Computed values

Zinc in an interstitial position in monoclinic MoO6Y2 was studied in the study of a defect (r2SCAN, against HSE06's band edges, with one trapped carrier's self-interaction removed), where its defect's formation energy in mid-gap, under the growth that favours it equals 0.58 eV and its interstitial's formation energy in mid-gap, from its element equals -0.04 eV.
Within the study of a defect (r2SCAN, against HSE06's band edges, with one trapped carrier's self-interaction removed), a tin atom occupying a scandium lattice site in scandium niobium oxide (Sc11Nb3O24) (#1) is found to have a defect's formation energy in mid-gap, under the growth that favours it of -0.38 eV.